{"compound": "Mo2PtAu", "space_group": "Cmmm", "method": "MACE-MPA-0 (machine-learned potential)", "volume [A^3/atom]": 16.0}
{"compound": "InAl2NP2", "space_group": "I-4m2", "system": "-3% [001] uniaxial strain", "method": "r²SCAN", "unit-cell parameter a [Å]": 3.766, "cell length c [Å]": 14.86, "ρ [g cm⁻³]": 3.856, "average nearest-neighbor distance ⟨dNN⟩ [Å]": 2.200, "shortest P–neighbor distance in the first coordination shell [Å]": 2.318, "maximum distance from P to its first-shell neighbors [Å]": 2.472}